Computed values

1. Ga5As3Se3 (Pmm2), O(As) defect, on the 1c site with fractional coordinates (0.5, 0, 0.25): HSE06 hybrid DFT transition level (+1/−1) above Ev 0.76 eV, transition level (+1/−1) below Ec 0.71 eV
2. Ag2InBS4 (I-4), S(In) defect: HSE06 hybrid DFT (remark: further charges may be stable) acceptor level (0/−1) above Ev 0.71 eV, acceptor level (0/−1) below Ec 1.44 eV, transition level (−1/−3) above Ev 1.74 eV, transition level (−1/−3) below Ec 0.41 eV
3. La3CuSnSe7 (P6_3), (10-10) facet, outermost layer Se, subsurface Se and La, from the bulk band edges: r²SCAN+rVV10 E_vac − E_VBM 5.55 eV
4. Li4Ca(BO3)2 (Pnnm), F(O) defect, on the 4g position, fractional coordinates 0.25, 0.86, 0: r²SCAN with HSE06 band edges (remark: further charges may be stable) transition level (+1/−1) above Ev 4.81 eV, transition level (+1/−1) below Ec 1.87 eV
5. FeTiO3 (R-3c), random solid solution: HSE06 hybrid DFT calculated band-gap energy 1.49 eV
6. CsLiBaP2O7 (P2_1/c), (0 0 1) facet, outermost layer Cs, subsurface O: r2SCAN meta-GGA vertical relaxation of surface cesium (negative towards the centre of the slab) -0.29 Å
7. 2H-WS2 (P63/mmc), Na on W's site, in the growth that favours it most: r²SCAN+rVV10 with HSE06 band edges (remark: further charges may be stable) defect formation energy at the valence band maximum (q = 0) 4.45 eV, defect formation energy at the valence band maximum (q = -1) 4.71 eV, defect formation energy at the valence band maximum (q = -2) 5.67 eV, defect formation energy at the valence band maximum (q = -3) 7.21 eV
8. zinc-blende InP (F-43m), C on P's site next to Mg on In's site: HSE06 hybrid DFT double acceptor level (−1/−2) above Ev 0.45 eV, double acceptor level (−1/−2) below Ec 0.91 eV
9. SrGe2F6 (C2/m), (1 1 0) facet, outermost layer F, subsurface Ge, from the bulk band edges: r²SCAN+rVV10 electron affinity 2.32 eV
10. TcP3 (Pnma): r2SCAN meta-GGA volume per atom 15.4 Å3/atom
11. Ba2Cd2Sb3 (C2/m), (0 1 0) facet, outermost layer Ba2Cd2Sb3, subsurface Ba2Cd2Sb3, from the bulk band edges: r²SCAN+rVV10 electron affinity 3.27 eV
12. ZnIn2SnAs4 (I-42m), (1 1 0) facet, outermost layer As, subsurface 2 In, from the bulk band edges: r²SCAN+rVV10 E_vac − E_VBM 4.99 eV
13. Er3CuSnS7 (P6_3), Zr(Er) defect, in the growth environment that most promotes this defect: r²SCAN with HSE06 band edges defect formation energy at the valence band maximum (q = +1) -0.57 eV
14. HfCrC (P-62m), (0001) facet, outermost layer Cr3C2, subsurface Hf3C: r2SCAN meta-GGA WF 3.36 eV
15. orthoferrite YFeO3, neutral V(Fe) defect, Fe-rich growth conditions: r²SCAN+U defect formation energy 6.44 eV
16. double perovskite Sr2InTaO6, (1 0 -1) facet, outermost layer O, subsurface O and O: r2SCAN meta-GGA vertical relaxation of surface oxygen (negative towards the centre of the slab) -0.29 Å
17. BaIn2Se4 (Fddd), Sn(In) defect, 32h site at (0.12, 0.26, 0.75): DD-RSH-CAM donor level (+1/0) above Ev 2.41 eV, donor level (+1/0) below Ec 0.80 eV, acceptor level (0/−1) above Ev 2.52 eV, acceptor level (0/−1) below Ec 0.69 eV
18. CuPt-ordered In0.5Ga0.5P, Ga(i) defect: HSE06 hybrid DFT (remark: further charges may be stable) triple donor level (+3/+2) above Ev 0.45 eV, triple donor level (+3/+2) below Ec 1.04 eV, double donor level (+2/+1) above Ev 0.59 eV, double donor level (+2/+1) below Ec 0.90 eV, donor level (+1/0) above Ev 1.47 eV, donor level (+1/0) below Ec 0.01 eV
19. LiTiF5 (C2/c), interstitial F: HSE06 hybrid DFT (remark: further charges may be stable) transition level (+1/−1) above Ev 2.01 eV, transition level (+1/−1) below Ec 4.36 eV
20. hexagonal antiperovskite Ba3SbN, Ba–Sb exchange defect, charge: 0: r²SCAN+rVV10 energy cost of swapping two nearby atoms 6.30 eV
21. Sr3AlAs3 (Cmce), Se(As) defect, on the 16g position, fractional coordinates 0.16, 0.2, 0.62: r²SCAN+rVV10 with HSE06 band edges donor level (+1/0) above Ev 1.55 eV, donor level (+1/0) below Ec 0.03 eV
22. CePtAl4Ge2 (R-3m), (10-11) facet, outermost layer Al, subsurface Ge and, on the other side, outermost layer Ce, subsurface Al: r2SCAN meta-GGA γ_avg 1.30 J m-2, tensile surface stress averaged over both faces and all in-plane directions 0.8 N/m
23. CdPtGeO5 (C2/c), In on Cd's site: r²SCAN with HSE06 band edges (remark: further charges may be stable) emission linewidth at 300 K for hole capture by the 0 charge state 0.56 eV
24. BaSiN2 (Cmce), Ba vacancy, in the growth that favours it most: r²SCAN with HSE06 band edges (remark: further charges may be stable) formation energy with the Fermi level at midgap 1.19 eV